Computed values

hybrid DFT (HSE06) gives a substitutional La impurity at the Hf site neighboring a substitutional Lu impurity at the Hf site (LaHf–LuHf) in monoclinic hafnium oxide (charge -1, spin 1/2, about C1 symmetry, nucleus: La with 7 O at 2.24 to 2.45 Å, part of the defect, 2.3 Å from the atom with the most spin) (remark: this charge is never the stable one; the isotropic part lacks core polarization) an isotropic HFCC for lanthanum-139 of 173 MHz and a b(¹³⁹La) (A∥ = a_iso + 2b) of 51.9 MHz.
PBEsol on HSE06 geometries gives a substitutional Ge impurity at the La site neighboring a vacancy on the La sublattice (GeLa–VLa) in hexagonal lanthanum oxide (charge -1, spin 1/2, about C1 symmetry, nucleus: La with 7 O at 2.34 to 2.71 Å, 2.71 Å from the atom with the most spin) (remark: this charge is never the stable one; the isotropic part lacks core polarization) an isotropic HFCC for lanthanum-139 of -14.0 MHz and a b(¹³⁹La) (A∥ = a_iso + 2b) of 0.72 MHz.